[r²SCAN+rVV10] Li2O7Si3 (space group #57), uniaxial strain ∥ [100]: -0.8% (remark: doubtful): hole effective mass (harmonic mean over directions) = 4.900 mₑ
[DFT (LDA)] SSc2SeTe (space group #6) (remark: doubtful: the gap is so narrow that the bands may be inverted): hole effective mass (harmonic mean over directions) = 0.305 mₑ
[vdW-DF-cx] H4NiSr2 (space group #139) (remark: doubtful: the gap is so narrow that the bands may be inverted): hole effective mass (harmonic mean over directions) = 0.356 mₑ
[r²SCAN+rVV10] C7H5As (space group #7): hole effective mass (harmonic mean over directions) = 1.533 mₑ